## PtAuIn [Imma]
r2SCAN meta-GGA results
elastic Debye temperature: 230.4 K